Computed values

Formula & Case & Theory & Remark & Solution energy (taking up bixbyite Sc2O3 and giving off monoclinic HfO2) [eV per Sc] \\
\hline
free-standing Hf$_{0.5}$Zr$_{0.5}$O$_2$ slab (parent phase: tetragonal P42/nmc, orientation: (101), cation layers: 6) & indexed on a 3.6 × 3.6 × 5.2 Å cell, Hf and Zr in alternate planes, bare, doped with 2 Sc for Hf and 1 O vacancy per 45 Å² cell, dopants in the middle layers & one-shot HSE06 on r²SCAN+rVV10 orbitals and geometries & not checked against measurements; the doped film is only metastable; includes a rearrangement of a face & 0.325 \\
freestanding (100)-oriented HfO$_2$ thin film 6 cation layers thick, cut from the ferroelectric orthorhombic Pca2_1 phase & polar axis c, 1×2 cell, bare, doped with 2 Sc for Hf and 1 O vacancy per 51 Å² cell, dopants in the second cation layer & one-shot HSE06 on r²SCAN+rVV10 orbitals and geometries & not checked against measurements & 0.483 \\